Calculated properties

Q: What does r²SCAN give for Sr8Ca8Y7Ru8O45(BO3) (P1)?
A: The shear modulus of elasticity is 67 GPa and the Young's modulus E is 174 GPa.

Q: What does r2SCANh give for triclinic Zn12Sn12As6P17N (P1)?
A: The formation energy per atom is -0.25 eV atom⁻¹.

Task: estimate the r2SCAN, averaged at 300 K, over all directions result for α-dimagnesium tricarbide.
Answer: ⟨m_h*⟩ 1.24 m_e

Task: estimate the r2SCAN+rVV10 result for NaAlSiTeSe2S (P1).
Answer: average volume per atom 27.2 Å³ per atom

Q: What does HSE06, as a correction to r2SCAN give for a (010)-oriented surface of monoclinic lanthanum orthotantalate (LaTaO4) (C2/c) (against: SiC)?
A: The ionisation energy calculated with HSE06 is 7.89 eV and the electron affinity χ calculated with HSE06 is 2.21 eV.

Q: What does r2SCAN+rVV10 give for trigonal Hf2Hg2B3 (P-3m1)?
A: The net magnetic moment μ is 0.00 μB per atom.

Task: estimate the r²SCAN result for a (210)-oriented surface of cubic BaSrAlTaO6 (F-43m).
Answer: E_surf 1.45 J/m^2

Q: What does r2SCAN with independent particles and HSE06's gap, where absorption reaches 1 per μm give for monoclinic Y4HfNb2O12 (C2/m) (gap: HSE06, wavelength: 589, thickness: 500) (remark: 1.37 eV above the gap)?
A: The photon energy at which the absorption coefficient reaches 1 μm⁻¹ is 3.56 eV.

Q: What does r2SCAN+rVV10 give for the (11-20) surface of LaGe2 (P6/mmm)?
A: The E_surf is 0.78 J/m^2.

Q: What does r²SCAN give for the (11-20) surface of CoNi2 (P-3m1) (slab: large)?
A: The H2O adsorption energy (r2SCAN) is -0.63 eV, the NH3 adsorption energy (r2SCAN) is -1.02 eV and the r²SCAN relative adsorption energy ΔΔE_ads(H2O − NH3) is 0.38 eV.

Task: estimate the r²SCAN result for monoclinic ordered Mg0.25Zn0.75O (Cm).
Answer: average volume per atom 11.8 Å³ per atom

Q: What does r2SCAN+rVV10 give for a (0001)-oriented surface of hexagonal CsTi3GaSb4 (P6/mmm) (another cut)?
A: The E_surf is 0.40 J/m^2.

Q: What does HSE give for triclinic Na2Ba3Ca5B6N12 (P-1)?
A: The computed direct gap E_g^dir is 3.63 eV and the computed E_g^SOC is 3.47 eV.

Task: estimate the HSE result for half-Heusler NbIrSn.
Answer: computed direct gap E_g^dir 1.80 eV and computed E_g^SOC 1.24 eV

Task: estimate the r²SCAN result for monoclinic MgZr2O5 (C2/c).
Answer: formation energy per atom -3.46 eV atom⁻¹

Q: What does HSE give for orthorhombic As6O4Se5 (Pmn21)?
A: The computed direct gap E_g^dir is 2.59 eV and the computed E_g^SOC is 2.47 eV.

Q: What does r²SCAN give for the (021) surface of CaNd3Ru4O12 (Pm)?
A: The E_surf is 1.54 J/m^2.

Task: estimate the r²SCAN result for ZnGeF6 (R-3).
Answer: average volume per atom 11.8 Å³ per atom

Task: estimate the r2SCAN+rVV10 result for monoclinic Cs8TlPb8Br23 (Cm).
Answer: net magnetic moment μ 0.00 μB per atom

Task: estimate the r2SCAN+rVV10 result for orthorhombic Ta3Pd6Hg2 (Immm).
Answer: D_calc 14.59 g cm⁻³, ΔE vs. competing phases 48 meV atom⁻¹, cohesive energy (E_coh) 5.17 eV atom⁻¹ and DOS at the Fermi level 0.46 per eV per atom

Q: What does HSE give for rhombohedral Sr2AuO2Cl (R-3m)?
A: The computed direct gap E_g^dir is 3.90 eV and the computed E_g^SOC is 3.73 eV.

Q: What does r²SCAN give for cubic barium metatantalate (BaTa2O6) (Fm-3m)?
A: The self-trapping energy for holes is 0.45 eV and the separation between the STH level and the top of the valence band is 1.45 eV.

Task: estimate the r²SCAN result for the (10-10) surface of Ba2PdPt (P-3m1).
Answer: E_surf 0.58 J/m^2

Q: What does r²SCAN give for tetragonal NdOsSi3 (I4mm)?
A: The bulk modulus B_0 is 129 GPa.

Task: estimate the r²SCAN result for cubic CeTh3O8 (I-43m).
Answer: shear modulus of elasticity 89 GPa and Young's modulus E 232 GPa

Q: What does GGA-PBEsol give for monoclinic La4Cu2Te3 (C2/m)?
A: The D_calc is 6.90 g cm⁻³, the ΔE vs. competing phases is 23 meV atom⁻¹ and the DOS at the Fermi level is 0.65 per eV per atom.

Q: What does r2SCAN+rVV10 give for orthorhombic potassium graphitide (KC8) (Fddd)?
A: The shear modulus of elasticity is 80 GPa and the Young's modulus E is 194 GPa.

Task: estimate the r²SCAN result for tetragonal RbLiZnS2 (I-4m2).
Answer: clamped-ion permittivity ε_∞ computed with the r2SCAN functional 4.13

Q: What does HSE give for monoclinic Ba2Pb4(OH)2S5 (C2)?
A: The computed band-gap energy is 1.43 eV.

Task: estimate the r2SCAN+rVV10 result for a (100)-oriented surface of defect chalcopyrite CdAl2Te4.
Answer: E_vac − E_VBM 5.61 eV

Task: estimate the HSEsol result for Mg15BeGe16Sb31P (P1).
Answer: average volume per atom 29.9 Å³ per atom

Task: estimate the HSE result for PbHg6In8Te20 (I-4).
Answer: computed band-gap energy 0.59 eV